Calculated properties

- Sc5Se2 (C2/c), (010) surface plane: DFT (r2SCAN) electron work function 3.4 eV
- Ti2S3 (dititanium trisulfide) (C2/m), (010) surface plane: DFT (r2SCAN) electron work function 4.6 eV
- FeB-type manganese monoboride (Pnma), (102) surface plane: DFT (r2SCAN) electron work function 4.6 eV
- Ir7Mo (Fm-3m), (110) surface plane: DFT (r2SCAN) electron work function 4.9 eV
- AlNbTi2 (Cmcm), (041) surface plane: DFT (r2SCAN) electron work function 3.9 eV
- Os2TaMg (Fm-3m), (110) surface plane: DFT (r2SCAN) electron work function 4.7 eV
- MgRuSn4 (I4/mcm), (114) surface: r2SCAN+rVV10 electron work function 4.2 eV
- Co2CrAl (Fm-3m), (110) surface: DFT (r2SCAN) electron work function 4.7 eV
- Mn3Ti2Ge (P63/mmc), (10-12) surface plane: DFT (r2SCAN) electron work function 3.9 eV
- Ti4ZnGa5 (P4/m), (120) surface: DFT (r2SCAN) electron work function 4.2 eV
- FeTaGe (Pnma), (013) surface plane, no spin: DFT (PBEsol) electron work function 4.5 eV
- NdVGe3 (P63/mmc), (21-30) surface: DFT (r2SCAN) electron work function 4.4 eV
- Co7Fe3 (P4/mmm), (105) surface plane: DFT (r2SCAN) electron work function 4.9 eV
- NiNb (Cmcm), (010) surface plane, no spin: DFT (r2SCAN) electron work function 3.6 eV
- Al2Ag2Dy (P4/nmm), (111) surface plane: DFT (r2SCAN) electron work function 4.0 eV
- SnNiTm (Pnma), (210) surface plane, no spin: r2SCAN+rVV10 electron work function 3.8 eV
- Ta3Ga2 (P4/mbm), (211) surface: DFT (r2SCAN) electron work function 4.5 eV
- Th3GeSi (Cmmm), (210) surface plane: DFT (r2SCAN) electron work function 3.3 eV
- Pd2SrGe2 (I4/mmm), (105) surface plane: DFT (r2SCAN) electron work function 3.4 eV
- PdHfAs (P-62m), (0001) surface plane: DFT (r2SCAN) electron work function 4.9 eV
- MnMo5Ta6 (Immm), (011) surface plane: DFT (r2SCAN) electron work function 3.9 eV
- half-Heusler SnRhNb, (110) surface plane: DFT (r2SCAN) electron work function 4.3 eV
- Au7Ag4Pd (P-1), (122) surface plane: DFT (r2SCAN) electron work function 4.9 eV
- Os4TaTi5 (R-3m), (11-20) surface plane: DFT (r2SCAN) electron work function 4.7 eV